Computed values

compound; space group; case; expt.; method; remark; result
TlPd2S3 (thallium palladium sulfide); Pmm2; -; -; DFT-HSE06; -; computed VBM–CBM gap 0.00 eV
Hf-Sn compound Hf3Sn; Pm-3n; -; -; a learned potential, on a structure that the potential relaxed and DFT didn't; -; "V_MLIP (MLIP-relaxed geometry, not DFT-relaxed) 21.50 A^3/atom; ΔEf with both energy and relaxation from an ML potential instead of DFT -0.278 eV/atom; ML-potential decomposition energy (negative if stable, structure relaxed by the potential and not by DFT) 64 meV per atom"
La4Si3 (lanthanum silicide); Cmcm; -; -; DFT-r2SCAN; -; volume 27.5 A^3/atom
Pr2BiN (praseodymium bismuth nitride); P4/nmm; -; -; r²SCAN+rVV10; -; heat of formation -1.40 eV/atom
Li6GeSi2O9; Cmc21; -; -; DFT-r2SCAN; -; net magnetic moment μ 0.00 μB/atom
CaCdSb2 (calcium cadmium antimonide); P21/m; -; -; r²SCAN+rVV10; -; "energy above the convex hull of competing phases 19 meV per atom; density of states at the Fermi level 0.10 per eV per atom"
Chevrel-phase CuMo3S4; P-1; -; -; r²SCAN+rVV10; -; volume 16.8 A^3/atom
LiCaYN2; P3m1; -; -; r²SCAN, of the electrons alone, at long wavelengths; -; "birefringence Δn 0.094; optical refractive index 2.382"
KCoC4O4; R3; -; -; r²SCAN+rVV10; -; net magnetic moment μ 0.00 μB/atom
Cs3LaI4Br2; P-4; -; -; r²SCAN+rVV10; -; heat of formation -1.93 eV/atom
HgTe2O5; Pbcn; -; -; DFT-r2SCAN; -; net magnetic moment μ 0.00 μB/atom
Au-Ga-Al compound AuGaAl; F-43m; -; -; DFT-r2SCAN; -; net magnetic moment μ 0.00 μB/atom
CaLa2Te4 (calcium lanthanum telluride); I-42d; -; -; DFT-HSE06; -; computed VBM–CBM gap 1.83 eV
LiTaSe2 (lithium tantalum selenide); P63/mmc; temperature: 300; -; Boltzmann equation in PET-MAD (on a structure that the potential relaxed and DFT didn't); -; "direction-averaged lattice thermal conductivity at 300 K from the phonon BTE with a machine-learning interatomic potential 8.30 W/mK; MLIP-BTE lattice thermal conductivity κL in the best-conducting direction at 300 K 10.80 W/mK; MLIP-BTE phonon thermal conductivity at 300 K, minimised over all directions 3.40 W/mK; lattice thermal conductivity anisotropy ratio κ_max/κ_min at 300 K (BTE, machine-learned potential) 3.16; directionally averaged lattice thermal conductivity κL of the isotopically pure crystal at 300 K from the phonon BTE with an ML potential 8.60 W/mK; MLIP-predicted mean relative line width of the phonon modes at 300 K from the Peierls-Boltzmann equation 2.3 %"
Rb2GeAs2; Ibam; -; -; DFT-PBE; -; net magnetic moment μ 0.00 μB/atom
Ac2GeBr; R-3m; -; -; DFT-r2SCAN; -; electrical resistivity at 300 K 44.7 μΩ cm
Ta2CSe2; P-3m1; -; -; DFT-r2SCAN; -; "theoretical density 9.86 g cm⁻³; energy above the convex hull of competing phases -65 meV per atom; cohesive energy (E_coh) 6.62 eV/atom; density of states at the Fermi level 0.17 per eV per atom"
AgSb2Se3Cl; C2/m; -; -; r²SCAN, of the electrons alone, at long wavelengths; -; "birefringence Δn 1.076; optical refractive index 3.328"
BaCuIrS3; Cmcm; -; -; DFT-r2SCAN; -; heat of formation -0.95 eV/atom
Li2TiP2 (lithium titanium phosphide); P-3m1; -; -; DFT-r2SCAN; -; volume 15.5 A^3/atom
CdSnGeS4; I-4; -; -; r²SCAN, of the electrons alone, at long wavelengths; -; "birefringence Δn 0.022; optical refractive index 2.928"
strontium feldspar (SrAl2Si2O8); -; -; density = 3.08 g/cm³ (monocelsian); r²SCAN+rVV10; -; "theoretical density 3.10 g cm⁻³; energy above the convex hull of competing phases 9 meV per atom; cohesive energy (E_coh) 6.51 eV/atom"
SI2; P42nm; -; -; DFT-r2SCAN; without LO-TO splitting; highest optical phonon frequency at Γ 270 1/cm
Cs9Mo6Re5O40 (cesium molybdenum rhenium oxide); P2; spin-unpolarized; -; DFT-r2SCAN; -; volume 22.8 A^3/atom